Computed values

B2 TiRu (Pm-3m, No. 221) was studied in r2SCAN, where its N_3d(EF) of Ti in states/(eV·Ti atom) equals 0.24 and its N_4d(EF) of Ru in states/(eV·Ru atom) equals 0.11.